Q: What does r2SCAN give for the (01-12) surface of CaZn3(CO3)4 (R32) (ending in O over O, ZnC, O and O)?
A: The outward relaxation of surface O atoms relative to the slab center is -0.01 Å.